Calculated properties

NiAl (R-3m), Pt substituting for Ni, under +1.6% of biaxial strain in the (0001) plane ({111} on the underlying cubic axes), 1 in 16 / r²SCAN+rVV10 / electronic density of states near the Fermi level (within about 0.4 eV): 0.438 states/eV per atom
δ-WN (P-6m2), Nb substituting for W, 1 in 18 / GGA-PBE / electronic density of states near the Fermi level (within about 0.4 eV): 0.520 states/eV per atom